Cd5ZnS5Se (Cm)
functional: HSE06@PBE
computed band gap: 1.93 eV

SnLiNO (Pmmn)
functional: PET-OMAD-S (machine-learned potential)
Hill shear modulus: 69.74 GPa
Young's modulus (Voigt–Reuss–Hill average): 171.2 GPa
νH: 0.228
longitudinal acoustic velocity (polycrystalline average): 5.711 km/s
S-wave velocity of the polycrystalline material: 3.391 km/s
ΘD (elastic): 508.1 K

Al₄Mo₃ (I4/mmm), lattice parameters set to Fe₃Al₄ values
functional: PBEsol
bulk modulus K: 340 GPa

GaInCu₂S₄ (I4̄2m)
functional: HSE06
computed band gap: 1.47 eV

Bi₂Zn (P3̄m1), sheared by +1.8% between the [11̄00] and [0001] axes
functional: OFR2
computed band gap: 0.00 eV

Sr₂Ta₂O₇ (strontium pyrotantalate) (C2/m)
functional: SevenNet-0 (machine-learned potential)
lowest optical phonon frequency at Γ (imaginary shown as negative): 74.56 cm^-1

MnCo2B4 (Immm)
functional: HSE06
total magnetic moment per atom: 0.50 μ_B/atom

ordered ZnGa₀.₅Al₀.₅ (C2/m), under biaxial strain of +1.2% in the (001) plane
functional: PBEsol
computed band gap: 0.00 eV

MnBeS₂ (I4̄2d)
functional: HSE06+BSE
Eb (lowest direct exciton): 0.472 eV
energy of the first bright exciton: 3.481 eV
strong-absorption onset (α = 10 μm⁻¹): 3.368 eV
R(589 nm): 17.83 %
n(589 nm): 2.462

MoIr7 (P-6m2), on the lattice of MoCo7
functional: PET-OMat-S (machine-learned potential)
Hill shear modulus: 441.9 GPa
Young's modulus (Voigt–Reuss–Hill average): 1168 GPa
elastic constant C11: 1744 GPa
elastic constant C12: 811.9 GPa
elastic constant C13: 693.6 GPa
elastic constant C33: 1929 GPa

BaSi4O9 (P-6c2)
functional: TM
ΔEf: -2.97 eV/atom

C₆H₁₂S₂ (P1̄), P = 1.5 GPa
functional: evGW0@r²SCAN
computed band gap: 5.01 eV